Calculated properties

At the DFT-r2SCAN level, ZrNiRhZn [F-43m] shows a N_4d(EF) of Zr in states/(eV·Zr atom) of 0.70, a N_3d(EF) of Ni in states/(eV·Ni atom) of 0.82, a N_4d(EF) of Rh in states/(eV·Rh atom) of 0.53 and a N_3d(EF) of Zn in states/(eV·Zn atom) of 0.011.
According to DFT-r2SCAN, Sc5ZrPd4 [P4/mmm] has a N_3d(EF) of Sc in states/(eV·Sc atom) of 0.70, a N_4d(EF) of Zr in states/(eV·Zr atom) of 1.19 and a N_4d(EF) of Pd in states/(eV·Pd atom) of 0.16.
According to r²SCAN+rVV10, La6As2TeSe3 [C2/m, #12] has a N_4p(EF) of Se in states/(eV·Se atom) of 0.054.
At the DFT-r2SCAN level, TiFePt14 [P4/mmm, #123] shows a N_3d(EF) of Ti in states/(eV·Ti atom) of 0.61, a N_3d(EF) of Fe in states/(eV·Fe atom) of 0.41 and a N_5d(EF) of Pt in states/(eV·Pt atom) of 0.98.
According to DFT-r2SCAN, TaVP [P-62m] has a N_5d(EF) of Ta in states/(eV·Ta atom) of 0.29, a N_3d(EF) of V in states/(eV·V atom) of 0.83 and a N_3p(EF) of P in states/(eV·P atom) of 0.065.
According to DFT-r2SCAN, CoPd12Sn3 [P4/mmm, #123] has a N_3d(EF) of Co in states/(eV·Co atom) of 0.34, a N_4d(EF) of Pd in states/(eV·Pd atom) of 0.43, a N_5s(EF) of Sn in states/(eV·Sn atom) of 0.083 and a N_5p(EF) of Sn in states/(eV·Sn atom) of 0.17.
At the r²SCAN+U+rVV10 level, Cu2AuCl6 [C2/c] shows a N_3d(EF) of Cu in states/(eV·Cu atom) of 1.45, a N_5d(EF) of Au in states/(eV·Au atom) of 0.12 and a N_3p(EF) of Cl in states/(eV·Cl atom) of 0.36.
At the DFT-r2SCAN level, LaRh5 [Imma, #74] shows a N_5d(EF) of La in states/(eV·La atom) of 0.27, a N_4f(EF) of La in states/(eV·La atom) of 0.077 and a N_4d(EF) of Rh in states/(eV·Rh atom) of 1.22.
According to DFT-r2SCAN, Mg3PdZn [C2/m, #12] has a N_4d(EF) of Pd in states/(eV·Pd atom) of 0.11 and a N_3d(EF) of Zn in states/(eV·Zn atom) of 0.004.
According to DFT-r2SCAN, Ba3Mg4In2 [C2/m, #12] has a N_5d(EF) of Ba in states/(eV·Ba atom) of 0.87, a N_5s(EF) of In in states/(eV·In atom) of 0.028 and a N_5p(EF) of In in states/(eV·In atom) of 1.34.
According to r²SCAN+rVV10, Sr2Co3 [P-3m1] has a N_4d(EF) of Sr in states/(eV·Sr atom) of 0.55 and a N_3d(EF) of Co in states/(eV·Co atom) of 0.36.
At the r²SCAN+rVV10 level, Cs2TlTeSe [P2_1/m, #11] shows a N_6s(EF) of Tl in states/(eV·Tl atom) of 0.16, a N_6p(EF) of Tl in states/(eV·Tl atom) of 0.074, a N_5s(EF) of Te in states/(eV·Te atom) of 0.014, a N_5p(EF) of Te in states/(eV·Te atom) of 0.26 and a N_4p(EF) of Se in states/(eV·Se atom) of 0.13.
At the DFT-r2SCAN level, SrPtAs [I4_1md, #109] shows a N_4d(EF) of Sr in states/(eV·Sr atom) of 0.19, a N_5d(EF) of Pt in states/(eV·Pt atom) of 0.33, a N_4s(EF) of As in states/(eV·As atom) of 0.021 and a N_4p(EF) of As in states/(eV·As atom) of 0.46.
According to r²SCAN+rVV10, Rb2Np2S5 [Cmce, #64] has a N_6d(EF) of Np in states/(eV·Np atom) of 0.009, a N_5f(EF) of Np in states/(eV·Np atom) of 0.071 and a N_3p(EF) of S in states/(eV·S atom) of 0.030.
At the DFT-r2SCAN level, Sr3Au4Sn4 [Immm, #71] shows a N_4d(EF) of Sr in states/(eV·Sr atom) of 0.32, a N_5d(EF) of Au in states/(eV·Au atom) of 0.091, a N_5s(EF) of Sn in states/(eV·Sn atom) of 0.057 and a N_5p(EF) of Sn in states/(eV·Sn atom) of 0.55.
At the DFT-r2SCAN level, Y2Ni3Ge4 [Cmce, #64] shows a N_4d(EF) of Y in states/(eV·Y atom) of 0.60, a N_3d(EF) of Ni in states/(eV·Ni atom) of 0.61, a N_4s(EF) of Ge in states/(eV·Ge atom) of 0.037 and a N_4p(EF) of Ge in states/(eV·Ge atom) of 0.29.